HSE06-D3(BJ)//r2SCAN+rVV10 run on gaseous InFBr2 (remark: only r2SCAN+rVV10 has a lab check's verdict) finished: energy of dimerization per dimer, negative for a bound dimer = -1.93 eV